protonolysis channel of the gas-phase Ga(CH3)3 + CH3C(O)OH reaction leading to Ga(CH3C(O)O)(CH3)2 + CH4 / ωB97X-D3(BJ) / Ga-O distance (new bond in the first product): 2.04 Å / Ga-O Mayer bond order (new bond in the first product): 1.01 / Hirshfeld charge on the Ga in the first product: 0.53 e / H-C distance (new bond in the second product): 1.10 Å / H-C Mayer bond order (new bond in the second product): 1.00